First-principles data

Within HSE06, NiCu₂ in P-3m1 is found to have a density of states within about 0.2 eV of the Fermi level of 0.403 states/eV per atom and a mean Fermi velocity of 7.007 10⁵ m/s. Hf₂Nb₂C₃N in Pmmm was studied in PBEsol, where its density of states within about 0.2 eV of the Fermi level equals 0.241 states/eV per atom, its shear modulus (Hill average) equals 199.4 GPa, its Young's modulus (Hill average) equals 483.8 GPa, its Poisson's ratio (Hill average) equals 0.213, its longitudinal speed of sound in a polycrystal equals 7.138 km/s and its transverse speed of sound in a polycrystal equals 4.311 km/s. ZrVInC in P-3m1 was studied in r2SCAN+D3(BJ), where its density of states within about 0.2 eV of the Fermi level equals 0.547 states/eV per atom. Within AM05, D019 Ti₃In in P6₃/mmc is found to have a density of states within about 0.2 eV of the Fermi level of 0.994 states/eV per atom. Within SCAN, Mo₂PtRh in Cmmm is found to have a density of states within about 0.2 eV of the Fermi level of 0.606 states/eV per atom and a mean Fermi velocity of 5.277 10⁵ m/s. BaCuGaSn₂ in I4mm was studied in r²SCAN, where its density of states within about 0.2 eV of the Fermi level equals 0.324 states/eV per atom, its Drude plasma energy (mean over directions) equals 5.220 eV, its Drude plasma energy (in the basal plane) equals 5.885 eV, its Drude plasma energy (along c) equals 3.532 eV, its resistivity times mean free path, ρλ (mean over directions) equals 16.67 10⁻¹⁶ Ω m² and its resistivity times mean free path, ρλ (in the basal plane) equals 13.47 10⁻¹⁶ Ω m². SnGe in Pmna (-1% uniaxial strain along [010]) was studied in MS-B86bl, where its density of states within about 0.2 eV of the Fermi level equals 0.087 states/eV per atom. ZrNi₆Al in P4/mmm (+3% biaxial strain in the (110) plane) was studied in r²SCAN, where its density of states within about 0.2 eV of the Fermi level equals 0.740 states/eV per atom, its energy relative to the unstrained cell equals 22.11 meV/atom and its mean in-plane stress, positive in tension equals 9.530 GPa. Ti₄CN₂ in I-4m2 was studied in r2SCAN+D3(BJ)-ATM+SOC, where its density of states within about 0.2 eV of the Fermi level equals 0.654 states/eV per atom. GeSi₃ in R-3 (+0.5% biaxial strain in the (0001) plane) was studied in r²SCAN (remark: doubtful: the average over energy may be far from the value at the Fermi level itself, and can even change the other way), where its density of states within about 0.2 eV of the Fermi level equals 0.064 states/eV per atom. Within PBEsol, NiSbTe in Pmn2₁ is found to have a density of states within about 0.2 eV of the Fermi level of 0.561 states/eV per atom, a shear modulus (Hill average) of 40.60 GPa, a Young's modulus (Hill average) of 106.5 GPa, a Drude plasma energy (mean over directions) of 4.617 eV, a resistivity times mean free path, ρλ (mean over directions) of 13.44 10⁻¹⁶ Ω m² and a Poisson's ratio (Hill average) of 0.312. Within mBEEF, Nb₅Ru in P4/mmm is found to have a density of states within about 0.2 eV of the Fermi level of 0.756 states/eV per atom. Within LDA, MgZrAuZn in F-43m is found to have a density of states within about 0.2 eV of the Fermi level of 0.403 states/eV per atom and a mean Fermi velocity of 5.715 10⁵ m/s. Within r2SCAN+rVV10+SOC, CdZn₂As₂ in R-3m is found to have a density of states within about 0.2 eV of the Fermi level of 0.204 states/eV per atom. HfV₂N in P4/nmm was studied in r²SCAN, where its density of states within about 0.2 eV of the Fermi level equals 0.837 states/eV per atom. CaGeO in P4/nmm (on the lattice of CaGeN) was studied in WC, where its density of states within about 0.2 eV of the Fermi level equals 0.270 states/eV per atom.